Simulation summary

formula; case; method; remark; O K-edge XANES peak height (absolute cross section, peak 1 of 2) [Mb]; O K-edge XANES peak height (absolute cross section, 2nd of 2 peaks) [Mb]
amorphous InGaZnO4 of low density (5.53 g/cm³); "O atom (of a hydroxyl; neighbours Ga at 1.95 Å (which has 4 O), Ga at 2.17 Å (5 O), Zn at 2.20 Å (5 O); H at 0.976 Å; 0.98 Å from the defect) at interstitial H (charge +1; as a hydroxyl; nearest metals Ga at 2.4 Å, Ga at 2.6 Å, Zn at 2.6 Å, Zn at 2.9 Å and Ga at 3.0 Å), 1 eV broadening, energy scale calibrated to ZnO's measured peak"; LAK with a full core hole on r²SCAN geometries; "not checked against measurements; a learned potential made the glass"; 1.65; 1.05